Calculated properties

[transition-state theory on r2SCAN+rVV10] bare TiN(100), reaction Si2Cl6 → SiCl3* + SiCl3* at a full inhibitor layer of butanethiol (bound by BuSH → C4H9S* + ½ H2; 5.6 per nm²), 1.78 nm² cell, gas at 10 Pa (remark: not checked against measurements; from a constrained structure, not a true saddle; the final products' energy is unknown; the inhibitors move aside, over an unknown barrier; the reference layer relaxed to a lower form; with estimated vibrations): log10(net TOF / s⁻¹) at 250 °C, without competing reactions = -58.7, log10(net TOF / s⁻¹) at 400 °C, without competing reactions = -45.9, log10(net TOF / s⁻¹) at 550 °C, without competing reactions = -37.7
[ωB97M-V//r2SCAN+rVV10] amorphous Si3N4 with 4.3 NH2 and 4.3 NH per nm², carrying the product of N-H* + Ru(dmpd)2 → N-Ru(dmpd)* + Hdmpd, reaction Ru(dmpd)* + H2 → RuH(dmpd)* + H* (with that H on an atom that held the fragment), lateral cell area: 1.16 nm² (remark: not checked against measurements; its edge-sharing tetrahedra may be unusually reactive; one patch of a glass that a learned potential made; the precursor's own reaction is doubtful; the slab has a lower form): barrier height measured from the adsorbed state = 0.54 eV, apparent activation energy relative to the separated reactants = 0.32 eV, E(adsorbed products) − E(separated reactants) = -0.53 eV
[transition-state theory on ωB97M-V//r2SCAN+rVV10] Si-OH/Ge-H-terminated Si0.5Ge0.5(100), every dimer having OH on its Si and H on its Ge, on alternate sides of the row, reaction O-H* + Ru(tmm)(CO)3 → O-Ru(CO)3(tmm·H)* (Ru(tmm)(CO)3 = tricarbonyl(trimethylenemethane)ruthenium), at a gas pressure of 10 Pa, in a 1.22 nm² simulation cell (remark: r2SCAN+rVV10 missed its lab check on sticking probabilities; a lower path may exist; one random arrangement of the alloy; the saddle covers only part of the step; the saddle may be that of another motion): Arrhenius activation energy of the reaction from the adsorbed state at 250 °C = 1.16 eV, decadic logarithm of the rate coefficient in s⁻¹ for reaction out of the adsorbed state at 250 °C = 0.9, log10(k_−1/s⁻¹) for the reverse step at 250 °C = 0.3, lg(r_f / s⁻¹) per site, reverse reaction excluded, T = 250 °C = -7.7
[transition-state theory on r2SCAN+rVV10] (110) face of molybdenum with a half monolayer of atomic oxygen adsorbed in threefold hollow positions (2×1 periodicity), reaction [C6H6N]* + Hf(NMe2)4 → NMe2* + [C6H6N]Hf(NMe2)3 (Hf(NMe2)4 = tetrakis(dimethylamido)hafnium) at a full inhibitor layer of aniline (bound by aniline → C6H6N* + ½ H2; 3.9 per nm²), at a gas pressure of 10 Pa, in a 1.82 nm² simulation cell (remark: not checked against measurements; from a constrained structure, not a true saddle; the final products' energy is unknown; with estimated vibrations): log10(net TOF / s⁻¹) at 150 °C, without competing reactions = -44.1, log10(net TOF / s⁻¹) at 250 °C, without competing reactions = -37.1, log10(net TOF / s⁻¹) at 350 °C, without competing reactions = -32.3
[transition-state theory on rev-vdW-DF2//r2SCAN+rVV10] amorphous SiO2 with 4.1 OH/nm² after O-H* + Ru(cymene)(chd) → O-Ru(cymene)(chd·H)*, reaction Ru(cymene)(chd·H)* + H2 → RuH(cymene)(chd·H)* + H* (with that H on an atom that held the fragment), at a gas pressure of 10 Pa, in a 1.45 nm² simulation cell (remark: not checked against measurements; a by-product's leaving isn't counted; a lower path may exist; a product has no bond to the surface, and might desorb; one patch of a glass that a learned potential made; other bonds change too; the precursor's own reaction is doubtful; the product can fall back, so it assumes a further step that takes 1 s; the slab has a lower form): log10(net TOF / s⁻¹) at 150 °C, without competing reactions = -9.2, log10(net TOF / s⁻¹) at 250 °C, without competing reactions = -7.0, log10(net TOF / s⁻¹) at 350 °C, without competing reactions = -6.7, log10(net TOF / s⁻¹) at 450 °C, without competing reactions = -7.2
[r2SCAN+rVV10] bare copper(111), reaction Ru(EtCp)(NC4H4) → C11H12NRu* + H* (by C-H scission; Ru(EtCp)(NC4H4) = (ethylcyclopentadienyl)(pyrrolyl)ruthenium) at a full inhibitor layer of butanethiol (bound by BuSH → C4H9S* + ½ H2; 6.1 per nm²), less one molecule per cell,, lateral cell area: 1.48 nm²: d_TS(C–H), reacting atoms = 1.76 Å, d_TS(H–Cu), reacting atoms = 1.59 Å, d_TS(C–Cu), reacting atoms = 2.20 Å
[transition-state theory on r2SCAN+rVV10] Si(100)-(2×1), with one NH2 and one H on each dimer, and every NH2 on the same side of the row, tetrakis(ethylmethylamido)hafnium adsorbed, 1.18 nm² cell, gas at 10 Pa (remark: not checked against measurements; crowded by its periodic images): lg θ_eq for molecular adsorption at 250 °C, with no reactions considered = -8.7
[transition-state theory on HSE06-D3(BJ)//r2SCAN+rVV10] wurtzite CoO(0001) with 5.7 bridging OH per nm² (a model of cobalt's native oxide), carrying the product of O-H* + Mo(NtBu)2(NMe2)2 → O-Mo(NtBu)2(NMe2)* + HNMe2, reaction Mo(NtBu)2(NMe2)* + H2 → MoH(NtBu)2* + HNMe2, at a gas pressure of 10 Pa, in a 1.40 nm² simulation cell (remark: not checked against measurements; the reference surface relaxed to a lower form; with estimated vibrations): log10(net TOF / s⁻¹) at 150 °C, without competing reactions = -10.5, log10(net TOF / s⁻¹) at 250 °C, without competing reactions = -8.0, log10(net TOF / s⁻¹) at 350 °C, without competing reactions = -6.2, log10(net TOF / s⁻¹) at 450 °C, without competing reactions = -5.0
[r2SCAN+rVV10] hydroxylated (-111) surface of monoclinic ZrO2, with 4.5 bridging OH groups per nm², reaction [C2H5O]* + MoCl5 → Cl* + [C2H5O]MoCl4 at a full inhibitor layer of ethanol (bound by EtOH + OH* → C2H5O* + H2O; 4.5 per nm²), lateral cell area: 1.33 nm² (remark: not checked against measurements; from a constrained structure, not a true saddle; the top may be a constrained point on the way into the layer): apparent activation energy relative to the separated reactants = -0.57 eV
[transition-state theory on ωB97M-V//r2SCAN+rVV10] non-crystalline HfO2 with 6.7 surface OH groups per square nanometer, reaction O-[C2H6ClSi]* + Hf(NMe2)4 → O-Hf(NMe2)3* + [C2H6ClSi]NMe2 (Hf(NMe2)4 = tetrakis(dimethylamido)hafnium) at a full inhibitor layer of dichlorodimethylsilane (bound by SiMe2Cl2 + H* → SiC2H6Cl* + HCl; 3.3 per nm²), at a gas pressure of 10 Pa, in a 1.19 nm² simulation cell (remark: not checked against measurements; a higher saddle may lie on the way; an unconfirmed saddle; one patch of a glass that a learned potential made; other bonds change too; the separated products may be too high; with estimated vibrations): log10(net TOF / s⁻¹) at 150 °C, without competing reactions = -15.0, log10(net TOF / s⁻¹) at 250 °C, without competing reactions = -13.1, log10(net TOF / s⁻¹) at 350 °C, without competing reactions = -11.7
[transition-state theory on r2SCAN+rVV10] bare tungsten(110), reaction [C2H6N]* + WF6 → F* + [C2H6N]WF5 at a full inhibitor layer of bis(dimethylamino)dimethylsilane (bound by SiMe2(NMe2)2 → SiC4H12N* + C2H6N*; 1.3 per nm²), at a gas pressure of 10 Pa, in a 1.48 nm² simulation cell (remark: not checked against measurements; a lower path may exist; an unconfirmed saddle; other bonds change too; with estimated vibrations): Arrhenius activation energy of the reaction from the adsorbed state at 400 °C = 0.35 eV, log10(A / s⁻¹) for the reaction from the adsorbed state at 400 °C = 13.3, decadic logarithm of the rate coefficient in s⁻¹ for reaction out of the adsorbed state at 400 °C = 10.6, log10(k_−1/s⁻¹) for the reverse step at 400 °C = 9.9, log10 of the reaction probability at 400 °C = -0.9
[transition-state theory on rev-vdW-DF2//r2SCAN+rVV10] Mo native oxide, modeled as a-MoO3 with 4.1 OH/nm², tricarbonyl(trimethylenemethane)ruthenium adsorbed on a full inhibitor layer of butanethiol (bound by BuSH + OH* → C4H9S* + H2O; 4.1 per nm²), lateral cell area: 1.46 nm² (remark: not checked against measurements; one patch of a glass that a learned potential made; with estimated vibrations): Arrhenius activation energy of molecular desorption at 250 °C = 0.54 eV, log10 of the first-order rate constant for molecular desorption in s⁻¹ at 150 °C = 11.1, log10 of the first-order rate constant for molecular desorption in s⁻¹ at 250 °C = 12.4